1. Mo3C2 (P4/mbm): DFT-PBEsol electronic DOS in a window of about ±0.2 eV centered on the Fermi energy 0.621 states/eV per atom
2. ordered In0.125Ga0.125Al0.75P (Cm): optPBE-vdW hole effective mass (harmonic mean over directions) 0.382 m₀